1. amorphous In-Zn-O with In:Zn = 1:5, O atom (bonded to 4 Zn at 1.95 to 2.04 Å) (the lower in coupling of 2 such), melt-quench model no. 1, without defects: HSE06 on r2SCAN geometries (remark: such values missed their lab check; a learned potential made the glass) C_Q (e²qQ/h) of ¹⁷O -2.20 MHz
2. (Sc + Ta)-doped rutile TiO<sub>2</sub> (8-f.u. cell, Ti sites substituted with 4 Sc and 4 Ta), most favorable arrangement found, cell and ions relaxed, space group P-421m, axes referred to ideal rutile, a ≤ b: LDA (remark: the same calculation in r2SCAN+rVV10 missed its lab check; undoped rutile TiO2 comes out much too soft) frequency of the a-polarised soft phonon 185 cm-1, b-axis soft-mode frequency 185 cm-1, soft phonon frequency for polarization along c 300 cm-1, soft-mode fraction of the ionic dielectric constant along a 0.24, fractional soft-mode contribution to ε<sub>ion</sub> along b 0.24, proportion of the ionic dielectric response along c arising from the soft phonon 0.96
3. B in an interstitial site at the commensurate RuAl(110)/TiN(111) interface with Ti termination on the TiN side, Γ = 1/1.64 atoms/nm², 13:21 interface supercell, twisted by 11.3°, TiN lattice strained 1.7% and -1.2%: RPBE (remark: the same calculation in r2SCAN missed its lab check; an idealized interface, with no sites tried inside the TiN; the conductor would break within itself first) Rice-Wang change in work of separation per solute atom, solute on the RuAl fracture surface (negative if embrittling) -0.06 eV
4. amorphous In-Ga-O with In:Ga = 1:1, Ga atom (bonded to 5 O; 3.76 Å from the defect) at interstitial H (charge -1; as H on metal; nearest metals Ga at 1.6 Å, In at 1.8 Å, Ga at 3.3 Å, In at 3.3 Å and In at 3.5 Å): r2SCAN (remark: such values missed their lab check; a learned potential made the glass; usually not the lowest form at this charge; includes a lasting rearrangement of the glass) gallium-71 quadrupolar coupling C_Q -20.2 MHz, quadrupolar asymmetry parameter η<sub>Q</sub> 0.36
5. LaLuO<sub>3</sub> with the perovskite structure, (001)-oriented film under +2% biaxial strain, space group P21/m: HSE06 on r2SCAN+rVV10 geometries (remark: not checked against measurements; 4f levels left out) computed energy band gap 6.5 eV
6. monoclinic (P21/c) Hf<sub>0.5</sub>Zr<sub>0.5</sub>O<sub>2</sub> where La and Y occupy 3.12% and 3.12% of the cation sites and compensating vacancies occupy 1.56% of the O sites, relaxed lattice parameters and positions (zero stress), one Hf<sub>15</sub>Zr<sub>15</sub>LaYO<sub>63</sub> SQS, no configurational averaging: r2SCAN+rVV10 one third of the trace of the static dielectric tensor at fixed strain 18.9, lowest principal static dielectric constant at constant strain 15.8, intermediate principal static dielectric constant (strain-clamped) 19.9, highest principal static relative permittivity at constant strain 20.9
7. gaseous SnH3(iPr), name: trihydrido(isopropyl)tin: PBE0-D3(BJ)//ωB97X-D3(BJ) (remark: not checked against measurements; the ion is at best metastable) adiabatic electron affinity -0.46 eV, first VDE of the corresponding monoanion 0.98 eV
8. CH<sub>3</sub>CO* → CH<sub>3</sub>* + CO* on Mo(110): r2SCAN+rVV10//rev-vdW-DF2 (remark: not checked against measurements) reaction energy relative to isolated adsorbed species, without coadsorbate interactions -0.08 eV